DFT results

Task: estimate the optB88-vdW on rev-vdW-DF2 geometries result for an ordered monolayer of the amine C4H11N (R-NH2 → RNH2*, R = butyl) on clean Cu(100) single-crystal surface (3.94 × 10¹⁴ molecules/cm², 1 per cell) (remark: this kind of calculation missed its lab check; such changes were mostly too negative; noisy by about 0.05 eV).
Answer: work-function modification Δϕ due to the coating -2.36 eV